Computed values

FePd<sub>2</sub>Al<sub>3</sub> in P-3m1 by PBEsol (remark: not the ground state) => mean density of states in a window of roughly ±0.4 eV centred on E<sub>F</sub> 0.526 states/eV per atom, spin polarization near the Fermi level -5.93 %, polycrystalline shear modulus in the Voigt-Reuss-Hill approximation 66.60 GPa, Young's modulus E in the Hill approximation 175.6 GPa, maximum zone-centre vibrational frequency of the computational cell 318.4 cm^-1, maximum spin magnetic moment on a single atom 1.171 μ_B
Pd3CuNi2In6 in R-3 by LDA => mean density of states in a window of roughly ±0.4 eV centred on E<sub>F</sub> 0.429 states/eV per atom
Rh<sub>5</sub>Co in P4/mmm, at 1.5 GPa by PBEsol => mean density of states in a window of roughly ±0.4 eV centred on E<sub>F</sub> 1.368 states/eV per atom, maximum zone-centre vibrational frequency of the computational cell 259.0 cm^-1, maximum spin magnetic moment on a single atom 1.543 μ_B
BaPtZnIn in Cm by PBEsol => mean density of states in a window of roughly ±0.4 eV centred on E<sub>F</sub> 0.574 states/eV per atom
LaSnSiSb in Pmmm by BLYP (remark: doubtful) => mean density of states in a window of roughly ±0.4 eV centred on E<sub>F</sub> 0.603 states/eV per atom
HfTi<sub>2</sub>Rh<sub>3</sub>Ni<sub>2</sub>B in Amm2 by PBEsol => mean density of states in a window of roughly ±0.4 eV centred on E<sub>F</sub> 0.487 states/eV per atom, polycrystalline shear modulus in the Voigt-Reuss-Hill approximation 107.4 GPa, Young's modulus E in the Hill approximation 277.8 GPa, maximum zone-centre vibrational frequency of the computational cell 538.5 cm^-1, energy relative to the composition-weighted average of Hf<sub>3</sub>Rh<sub>3</sub>Ni<sub>2</sub>B and Ti<sub>3</sub>Rh<sub>3</sub>Ni<sub>2</sub>B in their P-62m forms 14.93 meV/atom, Poisson's ratio (Hill) 0.294
In2Bi3SbTe2 in P1 by LDA => mean density of states in a window of roughly ±0.4 eV centred on E<sub>F</sub> 0.340 states/eV per atom
GaAl<sub>2</sub>NAs<sub>2</sub> in Cm by HSE06 => mean density of states in a window of roughly ±0.4 eV centred on E<sub>F</sub> 0.059 states/eV per atom
Y<sub>3</sub>InSc<sub>4</sub>Te<sub>4</sub> in I4mm by PBEsol => mean density of states in a window of roughly ±0.4 eV centred on E<sub>F</sub> 0.899 states/eV per atom, maximum zone-centre vibrational frequency of the computational cell 268.2 cm^-1
MnFeZnAl<sub>3</sub> in I4/mmm by AM05 => mean density of states in a window of roughly ±0.4 eV centred on E<sub>F</sub> 0.763 states/eV per atom, spin polarization near the Fermi level -50.76 %, maximum spin magnetic moment on a single atom 1.250 μ_B
Ca4YScSe6 in C2/m by LDA => mean density of states in a window of roughly ±0.4 eV centred on E<sub>F</sub> 0.388 states/eV per atom, energy relative to the composition-weighted average of Ca<sub>2</sub>ScSe<sub>3</sub> and Ca<sub>2</sub>YSe<sub>3</sub> in their Immm forms 0.633 meV/atom
Co<sub>3</sub>InC in Pm-3m by SOGGA => mean density of states in a window of roughly ±0.4 eV centred on E<sub>F</sub> 0.871 states/eV per atom
Cu<sub>4</sub>Ni<sub>2</sub>Sn<sub>3</sub>Sb<sub>3</sub> in R32, +2% biaxial strain in the (11-20) plane by MGGAC => mean density of states in a window of roughly ±0.4 eV centred on E<sub>F</sub> 0.390 states/eV per atom
aluminium diboride in P6/mmm by PBEsol => mean density of states in a window of roughly ±0.4 eV centred on E<sub>F</sub> 0.125 states/eV per atom, direction-averaged Drude plasma frequency 9.075 eV, in-plane Drude plasma frequency 8.412 eV, intraband plasma frequency ω<sub>p</sub> (E ∥ c) 10.28 eV, mean ρ<sub>0</sub> × λ over crystal directions 8.935 10⁻¹⁶ Ω m², product of resistivity and electron mean free path in the ab plane 10.67 10⁻¹⁶ Ω m²
Ni3PdCd8 in Pm-3m, on the lattice of Ni3PdIn8 by PBEsol (remark: doubtful) => mean density of states in a window of roughly ±0.4 eV centred on E<sub>F</sub> 0.459 states/eV per atom
L10 ZnPt in P4/mmm by HSE06 => mean density of states in a window of roughly ±0.4 eV centred on E<sub>F</sub> 0.183 states/eV per atom, maximum zone-centre vibrational frequency of the computational cell 195.9 cm^-1
Pb<sub>3</sub>Hg<sub>5</sub>S<sub>6</sub>Se<sub>2</sub> in P3m1, on the lattice of Cd3Hg5S6Se2 by r2SCAN => mean density of states in a window of roughly ±0.4 eV centred on E<sub>F</sub> 0.120 states/eV per atom
SnGe<sub>8</sub>Pb<sub>3</sub> in Pmm2, at 1 GPa by HLE17 => mean density of states in a window of roughly ±0.4 eV centred on E<sub>F</sub> 0.140 states/eV per atom
V4Si3Ge in R3 by LDA => mean density of states in a window of roughly ±0.4 eV centred on E<sub>F</sub> 0.633 states/eV per atom
BaSr<sub>2</sub>Ca<sub>2</sub>Mg in I-4m2 by HSE06 => mean density of states in a window of roughly ±0.4 eV centred on E<sub>F</sub> 0.955 states/eV per atom, maximum zone-centre vibrational frequency of the computational cell 170.7 cm^-1
Ti<sub>2</sub>Mo<sub>2</sub>S<sub>5</sub>Se<sub>3</sub> in P3m1, +3.38% shear strain between [11-20] and [1-100] by LDA => mean density of states in a window of roughly ±0.4 eV centred on E<sub>F</sub> 0.300 states/eV per atom, ΔE vs. the undeformed cell 3.728 meV/atom, shear component of the stress tensor 1.863 GPa
V<sub>2</sub>MoAl in Immm by BEEF-vdW => mean density of states in a window of roughly ±0.4 eV centred on E<sub>F</sub> 1.137 states/eV per atom
ZrTi<sub>2</sub>SnS<sub>8</sub> in P2/m, -0.75% biaxial strain in the (001) plane by LDA => mean density of states in a window of roughly ±0.4 eV centred on E<sub>F</sub> 0.179 states/eV per atom
NbVRh<sub>2</sub>Pt<sub>2</sub>Zn<sub>2</sub> in C222 by PBEsol+SOC => mean density of states in a window of roughly ±0.4 eV centred on E<sub>F</sub> 0.641 states/eV per atom, maximum spin magnetic moment on a single atom 0.543 μ_B, magnitude of the largest atomic orbital magnetic moment 0.026 μ_B
La<sub>3</sub>Cd<sub>2</sub> in I4/mmm by SOGGA => mean density of states in a window of roughly ±0.4 eV centred on E<sub>F</sub> 1.024 states/eV per atom
MgRuO<sub>4</sub>F in C2/m by rev-vdW-DF2 => mean density of states in a window of roughly ±0.4 eV centred on E<sub>F</sub> 0.495 states/eV per atom, spin polarization near the Fermi level 39.45 %, maximum spin magnetic moment on a single atom 0.501 μ_B
Zr<sub>3</sub>TiTa<sub>4</sub>Si<sub>4</sub> in I4mm by r2SCAN-L => mean density of states in a window of roughly ±0.4 eV centred on E<sub>F</sub> 0.463 states/eV per atom, energy relative to the composition-weighted average of ZrTaSi and TiTaSi in their P4/nmm forms 12.42 meV/atom
CoIrPt<sub>4</sub> in C2/m by PBEsol+SOC => mean density of states in a window of roughly ±0.4 eV centred on E<sub>F</sub> 1.282 states/eV per atom, maximum spin magnetic moment on a single atom 1.917 μ_B, magnitude of the largest atomic orbital magnetic moment 0.031 μ_B
La<sub>2</sub>SbSe in C2/m by HSE06 => mean density of states in a window of roughly ±0.4 eV centred on E<sub>F</sub> 0.369 states/eV per atom
Ti2TaAlC2 in P3m1 by HSE03 => mean density of states in a window of roughly ±0.4 eV centred on E<sub>F</sub> 0.276 states/eV per atom
Sc6Ir3RuTl2 in I4mm by r2SCAN => mean density of states in a window of roughly ±0.4 eV centred on E<sub>F</sub> 0.368 states/eV per atom, maximum zone-centre vibrational frequency of the computational cell 320.9 cm^-1, energy relative to the composition-weighted average of Sc<sub>3</sub>Ru<sub>2</sub>Tl and Sc<sub>3</sub>Ir<sub>2</sub>Tl in their P4/mmm forms -11.10 meV/atom
W<sub>3</sub>TeSe<sub>8</sub> in R-3m by r2SCAN+SOC => mean density of states in a window of roughly ±0.4 eV centred on E<sub>F</sub> 0.642 states/eV per atom